compound; symmetry; system; method; remark; result
sapphire (Al2O3); -; Be dopant on an Al site (Be_Al); HSE06; -; "ZPL position for electron capture by a center of charge 0 6.88 eV; relaxation energy for electron capture in charge state 0 1.44 eV; mean phonon energy ħω for electron capture at q = 0 79 meV; lower bound on the Huang–Rhys factor S for electron capture in charge state 0 18.3; classical barrier for nonradiative electron capture in the 0 charge state 5.12 eV; luminescence band maximum for radiative capture of an electron by the defect with charge 0 5.44 eV"
Cu2CdSiTeSe3; Cm, No. 8; vacant Te site (Vac_Te), under the most favorable growth conditions for the defect; r2SCAN with HSE06 band edges; -; "formation energy in the +2 charge state with the Fermi level at the valence band maximum 1.63 eV; formation energy in the +1 charge state with the Fermi level at the valence band maximum 2.15 eV; formation energy in the 0 charge state with the Fermi level at the valence band maximum 1.87 eV; formation energy in the -1 charge state with the Fermi level at the valence band maximum 3.13 eV; formation energy in the -2 charge state with the Fermi level at the valence band maximum 4.64 eV"
MoO3-II; P21/m; F on O's site, site 2e at 0.6 0.25 0.18, in equilibrium with the phases into which the crystal would decompose; r2SCAN+rVV10 with HSE06 band edges; further charges may be stable; defect formation enthalpy with the Fermi energy at midgap -0.44 eV
Ag2VO2(AsO4); P-1, No. 2; Mo dopant on a vanadium site (Mo_V); HSE06; -; "(+/0) thermodynamic transition level above the valence band edge 1.57 eV; (+/0) thermodynamic transition level below the conduction band edge 1.34 eV"
orthorhombic CaZrO3; Pnma; N on O's site, site 8d at 0.2 0.56 0.7; r2SCAN with HSE06 band edges; -; "number of unpaired spins in charge state +3 0.00; number of unpaired spins in charge state +2 1; number of unpaired spins in charge state +1 0.00; number of unpaired spins in charge state 0 1; number of unpaired spins in charge state -1 0.00"
ZnGeAsP; Cc; C on P's site; HSE06; -; "(0/−) thermodynamic transition level above the valence band edge 0.03 eV; (0/−) thermodynamic transition level below the conduction band edge 1.58 eV"
Rb3Tm2Cu4Br13 (100) surface; Pn-3, No. 201; terminated by Rb3Br4 (out of Rb3Br5) over 2 Cu, from the bulk band edges; HSE06; 4f levels left out; electron affinity (EA) 1.9 eV
Sr2Bi2O7; Imma, No. 74; vacant Bi site (Vac_Bi), 4d site at (0.25, 0.25, 0.75); r2SCAN with HSE06 band edges; further charges may be stable; "(3+/2+) thermodynamic transition level above the valence band edge 1.49 eV; (3+/2+) thermodynamic transition level below the conduction band edge 0.18 eV"